antiperovskite La3PbC by r2SCAN+rVV10 → formation energy -0.58 eV/atom
alpha-Sn [Fd-3m] by r2SCAN+rVV10 → formation energy 0.00 eV/atom; vs expt.: formation enthalpy = -0.5 kcal/mol (gray, 298 K)
Ho3Te2Se2 [C2/m] by r2SCAN+rVV10 → formation energy -1.91 eV/atom
SrRhSb [Pnma] by r2SCAN+rVV10 → formation energy -0.82 eV/atom